Compound	Symmetry	Case	Functional	Remark	Result
Ba<sub>2</sub>ZnSn	P2<sub>1</sub>/m	Al dopant on a Sn site (Al<sub>Sn</sub>), sublattice concentration 1/8	r2SCAN	-	calculated E<sub>gap</sub> (HOMO-LUMO) 0.000 eV
Ca<sub>4</sub>Zn<sub>3</sub>In(100) slab	I4/mmm	thickness t = 5.2 Å	N12	-	calculated energy band gap 0.00 eV
GeSi<sub>2</sub>C<sub>3</sub>	Cm	Sb dopant on a Si site (Sb<sub>Si</sub>) (3-fold site), sublattice concentration 1/12	LDA	doubtful: it includes the strain energy of another functional's geometry	ΔE<sub>sub</sub> 3.30 eV
BaRh<sub>2</sub>Zn	R3m	neutral H interstitial (H<sub>i</sub>), 32-atom simulation cell	r2SCAN+SOC	-	density of electronic states g(E) within roughly 0.4 eV on either side of the Fermi level 0.742 states/eV per atom
Janus SnSSe	P3m1	2D sheet, 3-layer stack	LDA	doubtful	valence band maximum below the vacuum level 6.57 eV
K<sub>2</sub>OsO<sub>2</sub>Cl<sub>4</sub>(101) slab	I4/mmm	thickness t = 21.7 Å	r2SCAN	doubtful: the cells may differ in a second way, such as a distortion that only some of them made, so their differences needn't come from the stated change	calculated energy band gap 1.97 eV
Zr3SSe5	P31m	sheet, 1 layer	r2SCAN+rVV10	-	calculated smallest valence-to-conduction band gap at the same k-point 1.507 eV
Pt<sub>6</sub>Ni<sub>5</sub>Zn(001) slab	Immm	thickness t = 11.4 Å	r2SCAN	-	magnetic moment 0.54 μB per atom
SrLaTeSe	R3m	neutral Se antisite on the Te site (Se<sub>Te</sub>), 28-atom cell, chemical potentials of the pure elements	PET-OMat-S (machine-learned potential)	-	E<sub>form</sub> -0.61 eV
Ta<sub>2</sub>WGe<sub>6</sub>	C222	Bi dopant on a Ge site (Bi<sub>Ge</sub>) (next to 5 Ge, 2 Ta and 3 W), sublattice concentration 1/24	r2SCAN	-	a 4.950 Å; cell parameter along the b axis 8.652 Å; cell parameter along the c axis 6.748 Å; mean dopant-site bond length (CN = 10) 2.892 Å; volume change per atom 2.209 %
BeGeN<sub>2</sub>(010) slab	Pna2<sub>1</sub>	thickness t = 14.8 Å	r2SCAN+rVV10	-	surface formation energy 2.37 J/m^2
Ru2Al3	I4/mmm	-	LDA	-	density of electronic states g(E) within roughly 0.4 eV on either side of the Fermi level 0.344 states/eV per atom
ordered Zr<sub>1.5</sub>Ti<sub>1.5</sub>TaN	Fmmm	-	r2SCAN+SOC	-	density of electronic states g(E) within roughly 0.4 eV on either side of the Fermi level 0.726 states/eV per atom
Al7P4As3	P1	neutral P vacancy (site 2 of 2), 28-atom cell	optB88-vdW	doubtful: the moment doesn't fit the electron count, so bands are partly filled on this k-mesh	net spin magnetic moment per cell 0.833 Bohr magnetons; largest single-site spin moment (m<sub>max</sub>) 0.154 Bohr magnetons
MnFe<sub>3</sub>Pt<sub>4</sub>Ni<sub>8</sub>	Pmm2	-	PBEsol	-	a 3.635 Å; cell parameter along the b axis 3.640 Å; cell parameter along the c axis 14.53 Å
BaSrSi(110) slab	F-43m	thickness t = 10.9 Å	r2SCAN+SOC	-	valence band maximum below the vacuum level 2.62 eV
La<sub>4</sub>CuZn	P4/mmm	Ni dopant on a Cu site (Ni<sub>Cu</sub>), sublattice concentration 1/4	r2SCAN	-	ΔE<sub>sub</sub> -0.02 eV
palladium monotelluride (PdTe)	R-3m	Se dopant on a Te site (Se<sub>Te</sub>), sublattice concentration 1/14	rVV10	-	density of electronic states g(E) within roughly 0.4 eV on either side of the Fermi level 0.566 states/eV per atom
Y<sub>2</sub>Ir<sub>3</sub>Ga	R-3m	neutral Ir antisite on the Y site (Ir<sub>Y</sub>), 48-atom simulation cell	PBEsol	-	density of electronic states g(E) within roughly 0.4 eV on either side of the Fermi level 0.686 states/eV per atom
Nb2Co2Cu	P4/mbm	-	r2SCAN	-	calculated energy band gap 0.00 eV
ScRu<sub>4</sub>Sn<sub>3</sub>	I4/mmm	-	LDA	doubtful	density of electronic states g(E) within roughly 0.4 eV on either side of the Fermi level 0.330 states/eV per atom
Sr4In2N	I41/amd	Ca substituting for Sr (13-fold site), 1 in 16	HSE03	-	density of electronic states g(E) within roughly 0.4 eV on either side of the Fermi level 0.370 states/eV per atom
Co<sub>2</sub>Pt	C2/m	-	PBEsol	-	shortest interatomic contact 2.514 Å
Nb<sub>5</sub>Mo<sub>4</sub>(110) slab	I4/mmm	thickness t = 13.6 Å	HSE06	-	work function φ 4.60 eV
MgFe2P2O8	P1	neutral Mg interstitial, 26-atom cell	r2SCAN	-	calculated largest energy gap near the Fermi level 0.598 eV; calculated E<sub>gap</sub> (HOMO-LUMO) 0.167 eV
YTaN2O	Pmc21	-	r2SCAN	-	V/N 13.0 A^3/atom
Ra<sub>2</sub>PdO<sub>3</sub>	Immm	-	HSE12s	-	calculated energy band gap 1.93 eV
Zr<sub>3</sub>VS<sub>8</sub>	R-3m	2D sheet, 2-layer stack	v2-sregTM	-	magnetic moment 0.08 μB per atom
Zr5Sb3	P63/mcm	neutral Sb interstitial, 48-atom cell, Sb-rich	LDA	doubtful: it includes the strain energy of another functional's geometry	E<sub>form</sub> -2.40 eV
MoRh<sub>3</sub>Zn<sub>2</sub>	P4/mmm	-	r2SCAN+rVV10	-	V/N 13.6 A^3/atom
NiAuSnSb	P3m1	-	PBEsol	-	elastic-constant Debye temperature T<sub>D</sub> 236.1 K
ordered GaTe<sub>0.375</sub>Se<sub>0.625</sub>	-	As dopant on a Se site (As<sub>Se</sub>) (site 1 of 5) in a sheet, As doping level: 10%	HSE06	doubtful	electron affinity 5.25 eV